Calculated properties

BaCa3SbTe2Cl [Immm, No. 71] was studied in PBEsol (remark: doubtful), where its electron effective mass equals 0.33 m0.
Within PET-OMAD-S (machine-learned potential), CaHgO2 [R-3m] (+4.5% uniaxial strain along [11-20]) is found to have a strain energy E_s of 7.623 meV/atom and a stress along the uniaxial loading direction (positive for tension) of 3.062 GPa.
intermetallic MgYScNi2 [I-4m2, No. 119] was studied in HISS, where its volume equals 19.0 Å3/atom.
Within PBEsol, intermetallic CuSn2 [Fm-3m, No. 225] (on the lattice of PdSn2) is found to have an electron-phonon coupling strength λ of 0.503 and an electron MFP at 300 K of 10.93 nm.